r²SCAN+SOC gives Pb3SnS4 in C2/m (+1.5% biaxial strain in the (001) plane, other dimensions held) a total energy per atom referenced to zero strain of 4.594 meV per atom and a mean in-plane normal stress in the tension-positive convention of 1.851 GPa.